Calculated properties

Heusler AlNi2Sc was studied in r²SCAN, where its electron–phonon mass-enhancement parameter λ equals 0.30, its proportion of the total e-ph coupling strength λ carried by the three lowest-lying branches equals 61 %, its SC transition temperature (Tc) equals 0.00 K, its Tc (anisotropic) equals 0.00 K, its γ (with electron-phonon mass enhancement) equals 6.6 mJ/(K² mol of formula units) and its N(EF) for both spins equals 0.54 per eV per atom.
ScBiSe3 [No. 11] was studied in r²SCAN+rVV10, where its average vibrational frequency of the bismuth atoms equals 75 cm⁻¹, its average vibrational frequency of the scandium atoms equals 192 cm⁻¹ and its average vibrational frequency of the selenium atoms equals 131 cm⁻¹.
BiCr3B4O12 [No. 155] was studied in r²SCAN+U and HSE06, where its largest thickness-shear coupling k² equals 1.1 %, its maximum effective transverse piezoelectric stress constant of a clamped thin film equals 0.48 C/m² and its max. energy harvesting FoM equals 2.3 GPa.
In2Pt [No. 225] was studied in r²SCAN, where its ħω_p equals 8.0 eV, its vF,rms equals 1.20 ×10⁶ m/s, its N(EF) for both spins equals 0.37 per eV per atom, its electron–phonon mass-enhancement parameter λ equals 0.34, its transport e-ph coupling strength (λtr) equals 0.31 and its median phonon energy weighted by α_tr²F(ω)/ω equals 12 meV.
Within HSE06 + SOC, electrons in Ag5SbS4 [Cmc21] is found to have a (S²σ/τ)_max at room temperature subject to abs(S) ≥ 100 μV/K of 2.4 ×10¹⁰ W/(m K² s), a (S²σ/τ)_max at T = 600 K subject to abs(S) ≥ 100 μV/K of 11 ×10¹⁰ W/(m K² s) and a (S²σ/τ)_max at T = 900 K subject to abs(S) ≥ 100 μV/K of 23 ×10¹⁰ W/(m K² s).
Ga2Cu2SeS3 [No. 5] was studied in r²SCAN + SOC (remark: The undoped crystal's own electrons and holes change the coefficient by 10 μV/K or more up to 10¹⁸ per cm³ at 900 K, and the second set's often at heavier doping and lower temperature too. Those values hang on the gap, and on giving electrons and holes the same relaxation time. r2SCAN usually makes a gap too narrow. HSE06 gives these bands a gap of 1.93 eV), where its σ/τ at zero doping and T = 600 K equals 0.00013 ×10¹⁸ per Ω m s and its σ/τ at zero doping and T = 900 K equals 0.0083 ×10¹⁸ per Ω m s.
Co3LaO6 [No. 12] (at a temperature of 600 K) was studied in r²SCAN+U, where its median heat-carrier MFP equals 14 nm, its median group velocity of heat-carrying phonons equals 4.1 km/s and its median lifetime of the phonons responsible for heat conduction equals 3.2 ps.
FeCO3 [No. 15] was studied in r²SCAN+U, where its specific heat at constant volume at 298 K equals 0.672 J/(g K).
TiSmO3 [No. 62] was studied in r²SCAN+U and HSE06, where its frequency of the strongest IR mode equals 359 cm⁻¹, its intensity of the strongest infrared line equals 879 km/mol, its total integrated IR intensity equals 5069 km/mol and its highest infrared-active longitudinal optical mode frequency equals 685 cm⁻¹.
Within r²SCAN, Ruddlesden-Popper Ba2SnO4 [I4/mmm] (at 600 K) is found to have a median heat-carrier MFP of 18 nm, a median group velocity of heat-carrying phonons of 2.7 km/s and a median lifetime of the phonons responsible for heat conduction of 5.8 ps.
AgYSrSe2S [No. 63] (at a temperature of 300 K) was studied in r²SCAN, where its median group velocity of heat-carrying phonons along the direction of lowest thermal conductivity equals 1.6 km/s and its median heat-carrier lifetime in the least thermally conductive direction equals 17 ps.
Within r²SCAN + SOC, hole carriers in ReNa5O6 [No. 12] (remark: The holes are so heavy that they may hop rather than move in bands, which the calculation assumes) is found to have a Seebeck coefficient α for a doping density of 1e+18/cm³ at 900 K of 936 μV/K, a Seebeck coefficient α for a doping density of 1e+19/cm³ at 900 K of 738 μV/K, a Seebeck coefficient α for a doping density of 1e+20/cm³ at 900 K of 539 μV/K and a Seebeck coefficient α for a doping density of 1e+21/cm³ at 900 K of 340 μV/K.
Cr2ScAgO8 [No. 119] was studied in r²SCAN, where its average second-order on-site IFC of Ag atoms equals 93 N/m, its average second-order on-site IFC of Sc atoms equals 128 N/m, its average second-order on-site IFC of Cr atoms equals 916 N/m and its average second-order on-site IFC of O atoms equals 247 N/m.
Within r²SCAN + SOC, β-HgAg2I4 is found to have a Seebeck coefficient along a at zero doping and T = 900 K of -350 μV/K and a thermoelectric power of the undoped crystal parallel to the c axis at 900 K of -248 μV/K.
Within HSE06 + SOC, holes in RhSbS [P213] is found to have a Seebeck coefficient α for a doping density of 1e+18/cm³ at room temperature of 530 μV/K, a Seebeck coefficient α for a doping density of 1e+19/cm³ at room temperature of 334 μV/K, a Seebeck coefficient α for a doping density of 1e+20/cm³ at room temperature of 157 μV/K and a Seebeck coefficient α for a doping density of 1e+21/cm³ at room temperature of 55 μV/K.
MgSr4Si2N6 [No. 70] (at a temperature of 300 K) was studied in r²SCAN, where its upper cut-off frequency enclosing 50% of the integrated spectral thermal conductivity κ(ω) equals 89 cm⁻¹ and its upper cut-off frequency enclosing 90% of the integrated spectral thermal conductivity κ(ω) equals 382 cm⁻¹.
Within HSE06 + SOC, electrons as charge carriers in PdP2O6 [No. 53] (remark: The electrons are so heavy that they may hop rather than move in bands, which the calculation assumes) is found to have a Seebeck coefficient α for a doping density of 1e+18/cm³ at 900 K of -805 μV/K, a Seebeck coefficient α for a doping density of 1e+19/cm³ at 900 K of -607 μV/K, a Seebeck coefficient α for a doping density of 1e+20/cm³ at 900 K of -408 μV/K and a Seebeck coefficient α for a doping density of 1e+21/cm³ at 900 K of -207 μV/K.
ZrMo2O8 [P-3m1] was studied in r²SCAN+rVV10 and r²SCAN, where its frequency of the strongest IR mode equals 752 cm⁻¹, its intensity of the strongest infrared line equals 9644 km/mol, its total integrated IR intensity equals 15355 km/mol and its highest infrared-active longitudinal optical mode frequency equals 1017 cm⁻¹.
Within r²SCAN, SnAlCuS4 [No. 74] is found to have an average vibrational frequency of the copper atoms of 116 cm⁻¹, an average vibrational frequency of the aluminum atoms of 268 cm⁻¹, an average vibrational frequency of the tin atoms of 143 cm⁻¹ and an average vibrational frequency of the sulfur atoms of 270 cm⁻¹.
Within r²SCAN + SOC, hole carriers in Li10B14O25Cl2 [No. 196] (remark: The holes are so heavy that they may hop rather than move in bands, which the calculation assumes) is found to have a Seebeck coefficient α for a doping density of 1e+18/cm³ at 600 K of 868 μV/K, a Seebeck coefficient α for a doping density of 1e+19/cm³ at 600 K of 670 μV/K, a Seebeck coefficient α for a doping density of 1e+20/cm³ at 600 K of 471 μV/K and a Seebeck coefficient α for a doping density of 1e+21/cm³ at 600 K of 272 μV/K.
Within HSE06 + SOC, holes in GaSiS3 [P-31m] is found to have a max. power factor/τ (T = 300 K) of 21 ×10¹⁰ W/(m K² s), a max. power factor/τ (T = 600 K) of 37 ×10¹⁰ W/(m K² s) and a max. power factor/τ (T = 900 K) of 47 ×10¹⁰ W/(m K² s).
double perovskite TaFeCa2O6 (at a temperature of 600 K) was studied in r²SCAN+U, where its κL equals 2.9 W/mK, its κ_lat without phonon-isotope scattering equals 2.9 W/mK, its κ_lat (grain size 100 nm) equals 2.5 W/mK, its thermal diffusivity α (lattice only) equals 0.87 mm²/s, its CV equals 3.31 MJ/(m³ K) and its heat-capacity-weighted anharmonic linewidth-to-frequency ratio in percent equals 5.2.
MoWTe2S2 [No. 187] (at a temperature of 600 K) was studied in r²SCAN+rVV10, where its median group velocity of heat-carrying phonons along the direction of lowest thermal conductivity equals 1.4 km/s and its median heat-carrier lifetime in the least thermally conductive direction equals 57 ps.
CuBiSe2 [No. 62] was studied in HSE06 + SOC, where its intrinsic charge-carrier density (ni, 600 K) equals 1.2e+17 cm^-3 and its intrinsic charge-carrier density (ni, 900 K) equals 2.9e+18 cm^-3.
FeCuSe2 [No. 111] (at a temperature of 300 K) was studied in r²SCAN, where its intragranular κ_lat along the a axis (grain size 100 nm) equals 1.9 W/mK, its lattice contribution to the thermal conductivity along b within one grain of size 100 nm equals 1.9 W/mK and its grain-interior phonon thermal conductivity parallel to c at 100 nm grain size equals 1.3 W/mK.
Within r²SCAN+rVV10, VTe [P4/nmm] (at 300 K) is found to have a percentage ratio of third-order to harmonic forces under classical thermal sampling of 16, a percent 4-phonon contribution to τ⁻¹ of heat-carrying phonons of 8 and a percentage of lattice thermal conductivity from wave-like tunnelling of 0.00.
Within r²SCAN, Sr2AgCuS2F2 [P-4m2] (remark: has imaginary modes) is found to have a phonon ω_min (imaginary modes negative) of -66 cm⁻¹, a high-frequency edge of the phonon DOS of 389 cm⁻¹ and an ωLO,max at Γ of 389 cm⁻¹.
InZnBiS4 [No. 74] was studied in r²SCAN, where its frequency of the strongest IR mode equals 162 cm⁻¹, its intensity of the strongest infrared line equals 899 km/mol, its total integrated IR intensity equals 3685 km/mol and its highest infrared-active longitudinal optical mode frequency equals 329 cm⁻¹.
Within r²SCAN+U, MoHf2O6 [No. 2] (at a temperature of 600 K) is found to have a wavenumber below which modes carry 50% of the heat in a polycrystal with 100 nm grains of 106 cm⁻¹ and a wavenumber below which modes carry 90% of the heat in a polycrystal with 100 nm grains of 311 cm⁻¹.
BiO4I [No. 29] was studied in r²SCAN, where its powder d_eff equals 9.27 pm/V, its maximum SHG coefficient d for parallel pump and harmonic polarizations equals 15.9 pm/V and its nonlinear optical Miller delta δM equals 0.113 pm/V.
Rb2GeSi3O9 [No. 176] was studied in r²SCAN, where its rms displacement of O along c at 298 K equals 0.094 Å and its O RMS displacement ⊥ c at 298 K equals 0.087 Å.
Within r²SCAN + SOC, Al4HfC4 [No. 164] (remark: The undoped crystal's own electrons and holes change the coefficient by 10 μV/K or more up to 10²¹ per cm³ at 300 K, up to 10²¹ at 600 K and up to 10²¹ at 900 K, and the second set's often at heavier doping and lower temperature too. Those values, of which some even have their sign reversed, hang on the overlap, and on giving electrons and holes the same relaxation time. r2SCAN can close a real gap. HSE06 gives these bands no gap) is found to have an a-axis electrical conductivity per relaxation time σ/τ of the undoped material at room temperature of 95 ×10¹⁸ per Ω m s, an a-axis electrical conductivity per relaxation time σ/τ of the undoped material at 600 K of 98 ×10¹⁸ per Ω m s and an a-axis electrical conductivity per relaxation time σ/τ of the undoped material at 900 K of 100 ×10¹⁸ per Ω m s.